According to r²SCAN-D4//PBE0-D3(BJ), the gas-phase reaction HfEtCl3 → HfCl3 + Et (remark: not checked against measurements) has a DH_298 (bond dissociation enthalpy) of 282.6 kJ/mol.
According to ωB97M-V//PBE0-D3(BJ), the gas-phase reaction Mo(NMe2)4 → Mo(NMe2)3 + NMe2 (remark: not checked against measurements) has a DH_298 (bond dissociation enthalpy) of 292.1 kJ/mol, a reaction Gibbs energy, Δ_rG, at T = 298 K and p = 1 bar of 227 kJ/mol, a reaction Gibbs energy, Δ_rG, at T = 500 K and p = 1 bar of 183 kJ/mol and a reaction Gibbs energy, Δ_rG, at T = 700 K and p = 1 bar of 140 kJ/mol.
According to ωB97M(2)//PBE0-D3(BJ), the gas-phase reaction Ga(NMe2)(OiPr)2 → Ga(OiPr)2 + NMe2 (remark: not checked against measurements) has a DH_298 (bond dissociation enthalpy) of 314.4 kJ/mol.
At the ωB97M(2)//PBE0-D3(BJ) level, the gas-phase reaction GeCl3(OiPr) → GeCl3 + OiPr (remark: not checked against measurements) shows a DH_298 (bond dissociation enthalpy) of 377.0 kJ/mol.
According to r²SCAN-D4//PBE0-D3(BJ), the gas-phase reaction Sn(NEtMe)4 → Sn(NEtMe)3 + NEtMe (remark: not checked against measurements) has a DH_298 (bond dissociation enthalpy) of 186.3 kJ/mol.
At the r²SCAN-D4//PBE0-D3(BJ) level, the gas-phase reaction As(OSiMe3)3 → As(OSiMe3)2 + OSiMe3 (remark: not checked against measurements) shows a DH_298 (bond dissociation enthalpy) of 379.1 kJ/mol.
According to ωB97M(2)//PBE0-D3(BJ), the gas-phase reaction MoO2Cl2(NCMe) → MoO2Cl2 + MeCN (NCMe: acetonitrile) (remark: this method missed its lab check) has a DH_298 (bond dissociation enthalpy) of 38.1 kJ/mol.
At the PBE0-D3(BJ) level, the gas-phase reaction Co(acnac)3 → Co(acnac)2 + acnac (acnac: 4-methylamino-3-penten-2-onato) (remark: not checked against measurements; the functionals disagree widely; a ground state's spin is unsure) shows a DH_298 (bond dissociation enthalpy) of 148.3 kJ/mol and a ΔS(298 K, 1 bar) for the reaction of 285 J/(mol K).
At the r²SCAN-D4//PBE0-D3(BJ) level, the gas-phase reaction SiH2I2 → SiHI2 + H shows a DH_298 (bond dissociation enthalpy) of 341.9 kJ/mol.
At the PBE0-D3(BJ) level, the gas-phase reaction SbMe2(NH2) → SbMe2 + NH2 (remark: not checked against measurements) shows a DH_298 (bond dissociation enthalpy) of 267.6 kJ/mol and a ΔS(298 K, 1 bar) for the reaction of 150 J/(mol K).
According to ωB97M-V//PBE0-D3(BJ), the gas-phase reaction ZrBr(OMe)3 → Zr(OMe)3 + Br (remark: not checked against measurements) has a DH_298 (bond dissociation enthalpy) of 429.8 kJ/mol, a reaction Gibbs energy, Δ_rG, at T = 298 K and p = 1 bar of 385 kJ/mol, a reaction Gibbs energy, Δ_rG, at T = 500 K and p = 1 bar of 353 kJ/mol and a reaction Gibbs energy, Δ_rG, at T = 700 K and p = 1 bar of 320 kJ/mol.
At the PBE0-D3(BJ) level, the gas-phase reaction BF3(AsH3) → BF3 + AsH3 (remark: this method missed its lab check; a ligand is only loosely held) shows a DH_298 (bond dissociation enthalpy) of 7.5 kJ/mol and a ΔS(298 K, 1 bar) for the reaction of 102 J/(mol K).
According to CCSD(T)//PBE0-D3(BJ), the gas-phase reaction AlH2(SiMe3) → AlH2 + SiMe3 (remark: not checked against measurements) has a DH_298 (bond dissociation enthalpy) of 285.8 kJ/mol.
According to PBE0-D3(BJ), the gas-phase reaction Si(SiCl3)(NMe2)3 → Si(NMe2)3 + SiCl3 has a DH_298 (bond dissociation enthalpy) of 339.3 kJ/mol and a ΔS(298 K, 1 bar) for the reaction of 197 J/(mol K).
According to PBE0-D3(BJ), the gas-phase reaction Li(OiPr) → Li + OiPr (remark: not checked against measurements) has a DH_298 (bond dissociation enthalpy) of 354.3 kJ/mol and a ΔS(298 K, 1 bar) for the reaction of 118 J/(mol K).
According to CCSD(T)//PBE0-D3(BJ), the gas-phase reaction GeF3Cl → GeF3 + Cl has a DH_298 (bond dissociation enthalpy) of 395.8 kJ/mol.